Simulation summary

Task: estimate the PET-MAD-S 1.6 (machine-learned potential) result for ordered HgS₀.₅Se₀.₅ in #156 (-1.2% isotropic strain within the (0001) plane).
Answer: average volume per atom 27.6 Å3/atom

Task: estimate the PBE result for CoFeB₂ in #11 (+3% [100] uniaxial strain).
Answer: average volume per atom 7.9 Å3/atom